Computed values

formula & space group & system & method & Rh–Rh distance for the most elongated Rh–Rh neighbor pair under 14% shear strain [angstrom] & Rh–Rh distance for the most elongated Rh–Rh neighbor pair under 17.5% shear strain [angstrom] \\
\hline
rhodium (Rh) & Fm-3m & fully relaxed (111)[1-10] shear deformation & DFT (r2SCAN) & 2.887 & 2.958 \\